crystal, symmetry, theory, remark, energy of the lowest non-ferromagnetic order relative to the ferromagnetic state [meV per magnetic atom]
Zn5FeScO8, R3m, r²SCAN+U, -, -235
Ru3Se5F2, P21, r²SCAN+rVV10, -, -9
Zr2Co2NiCuIn2, P-4m2, r2SCAN, -, 20
Ca2NiPdNH, Pmmm, r2SCAN, the magnetic order is undecided, 3
SmCr2Si2, I4/mmm, r2SCAN, 4f moments left out, -322
Fe2(S2)(SO4)2·22H2O, P-1, r²SCAN+rVV10, -, -68
V3Tc3MnRu, R-3m, r²SCAN+rVV10, -, 148
BiMnO2F, Cm, r²SCAN+rVV10, -, -56